When La2Ru5B4 (space group Fmmm) is calculated with DFT-r2SCAN, the atomic volume is 14.4 Å3/atom.
When trigonal Cs3Er(AsO4)2 (space group P-3m1, trigonal) is calculated with r²SCAN shifted to the HSE06 gap, the zero-frequency electronic refractive index is 1.71, the high-frequency dielectric constant is 2.92, the optical constant n at 589 nm is 1.73, the optical birefringence (λ → ∞) is 0.016, the birefringence at 589 nm is 0.017 and the Abbe number (ν_d) is 55.
We ran r²SCAN+rVV10 on C13H13FO4S (space group P-1) and found that its density of states effective mass for electrons is 5.0 m_e, its effective DOS N_c (T = 300 K) is 2.8e+20 per cm³, its ΔE to next CB is 0.15 eV, its hole effective mass is 7.4 m_e, its valence-band density-of-states effective mass is 6.5 m_e and its effective DOS N_v (T = 300 K) is 4.1e+20 per cm³.
When VO2 (space group Pbca) is calculated with r²SCAN+U, the J_s is 0.38 T.
When tetragonal ordered CaPd2Ge0.5Si1.5 (space group P-4m2, tetragonal) is calculated with DFT-r2SCAN, the unscreened Drude plasma frequency ħω_p is 5.44 eV, the minimum Drude plasma frequency over polarization directions is 3.84 eV, the first (lowest) plasmon energy is 14.73 eV, the −ε_1/ε_2 at 633 nm is 1.2, the solar absorptance of an opaque sample is 30 % and the light transmittance τ_v of a 10 nm layer is 41 %.
We ran r²SCAN+rVV10 on Cs2AgAt5 (space group Fmmm) and found that its average Bader charge of Cs is 0.81 e, its average Bader charge of Ag is 0.21 e and its average Bader charge of At is -0.37 e.
When trigonal La2Au4GeBi (space group P-3m1, trigonal) is calculated with DFT-r2SCAN, the average QTAIM atomic volume of La is 21.6 Å3, the average QTAIM atomic volume of Au is 24.7 Å3, the average QTAIM atomic volume of Ge is 23.0 Å3 and the average QTAIM atomic volume of Bi is 28.2 Å3.
We ran DFT-r2SCAN on triclinic RbHIF7 (space group P-1, triclinic) and found that its energy separation between the two highest valence bands is 0.09 eV.